DFT results

With HSEsol, we obtain for Sr8Ca15ZnSb16 (Cm) (no spin) a volume of 35.1 Å³ per atom.

Calculations on the (100) surface of Sr2ZnUO6 (P21/c) with r²SCAN (remark: perhaps lowered by a distortion) yield a surface energy of 0.90 J/m².